Simulation summary

* TcBi30PbSe40S8 (space group P1): r²SCAN+rVV10 volume per atom 29.6 Å³ per atom
* TiCoSi (space group Pnma), (210) surface: r²SCAN work function φ 4.62 eV
* Rb2ZnH4 (space group Pnma): r²SCAN bulk modulus K 17 GPa
* BiP7 (space group P213): r²SCAN volumetric mass density 3.03 g/cm³, atomization energy per atom 3.23 eV atom⁻¹
* BeFe4WTiSi(1 1 0) slab (space group I41md), NM calculation: r²SCAN work function φ 4.68 eV
* Li3B2N2 (space group Immm): RPA on RPBE's orbitals, for r²SCAN+rVV10's lowest face E_surf (RPA) 0.49 J/m²
* HfAl2O5(1 2 1) slab (space group Pbam): r²SCAN specific surface energy 1.50 J/m²
* NdKTe2 (space group R-3m): HSE06 E_form -1.65 eV atom⁻¹
* Al20Ru11Ni11Te2 (space group P-4m2): r²SCAN (remark: the magnetic order is undecided) maximum magnetic moment on an individual atom 0.27 μ_B, spontaneous magnetization 0.00 T, magnitude of the spin polarization at the Fermi level 0.00 %, energy by which FM order is favored over the best competing order 0.0 meV per magnetic atom
* UO2(OH)2 (space group Pbca): HSE06 computed band gap 4.73 eV
* ordered Hf0.5Ti0.5N (space group R-3m), compare: mixture: BEEF-vdW against the same mixture relaxed again BEEF-vdW decomposition energy ΔEd (compound minus competing-phase mixture) 34 meV per atom
* zinc-blende germanium carbide (space group F-43m): r²SCAN shear modulus μ 161 GPa, Young's modulus 375 GPa
* zinc germanium phosphide (space group Pna21): HSE06 computed band gap 1.72 eV [observed: ZnGeP2 (chalcopyrite, I-42d): band gap 2.2 eV (298 K)]
* Mo2Zr9Ba12O36 (space group R-3m): r²SCAN bulk modulus K 140 GPa
* Ra3SiO (space group Pnma): HSE06 computed band gap 0.74 eV
* Pt11Ge6 (space group C222): r²SCAN shear modulus μ 45 GPa, Young's modulus 125 GPa
* Sn2CdHgLi4S8 (space group P1): r²SCAN+rVV10 E_form -0.90 eV atom⁻¹
* Ge2MoO6(1 1 0) slab (space group Pbcn): r²SCAN+U ionization potential 6.47 eV
* Na3BeZn2P3 (space group Cmcm), (101) surface: r²SCAN specific surface energy 0.70 J/m²
* Al12Ge (space group R-3), slab: large: r²SCAN adsorption energy E_ads of F at the r2SCAN level -1.51 eV
* Hf7N8 (space group P-1): r²SCAN shear modulus μ 170 GPa, Young's modulus 415 GPa
* SnClF3(2 3 1) slab (space group I41/a): r²SCAN specific surface energy 0.10 J/m²
* Ni4LaSi (space group Cmmm): GGA-PBEsol bulk modulus K 154 GPa
* Y6O6(CN2)2Se (space group P-3m1): DD-RSH-CAM with spin-orbit coupling computed band gap 4.03 eV
* CoNi3Te8(2 0 -1) slab (space group C2/m): the study of adsorption in HSE06 (starting from r²SCAN's structures) HSE06 ΔE_ads(Cl) 0.31 eV
* AlTi2N3 (space group P4/nmm): r²SCAN bulk modulus K 287 GPa
* Cr3C6Te4 (space group P-3m1): r²SCAN (remark: the magnetic order is undecided) maximum magnetic moment on an individual atom 3.76 μ_B, spontaneous magnetization 0.46 T, magnitude of the spin polarization at the Fermi level 89 %, energy by which FM order is favored over the best competing order 0.0 meV per magnetic atom
* Al4RhRa (space group Pmma): r²SCAN net magnetic moment μ 0.00 μB/atom
* Al19Ir8Li9(11-21) slab (space group P-31m): r²SCAN specific surface energy 1.32 J/m²
* Nb4Os2N3 (space group R3m): LDA bulk modulus K 334 GPa
* Fe4Hf4Ge7 (space group I4/mmm), neutral Fe-site vacancy (VFe), iron-rich environment: r²SCAN E_form 1.01 eV
* AlGaTbNdO6 (space group P-1): r²SCAN (remark: 4f moments left out) net magnetic moment μ 0.00 μB/atom